Formula  Space group  Functional  Largest longitudinal piezoelectric strain coefficient [pC/N]  Largest longitudinal piezoelectric stress coefficient [C/m²]  Largest transverse coefficient e31,f of a clamped film [C/m²]  Hydrostatic piezoelectric coefficient [pC/N]  Largest piezoelectric shear coefficient [pC/N]
Ca4Al3CrSiBO14  P1  r2SCAN+U  8.2  0.71  0.70  2.7  16.0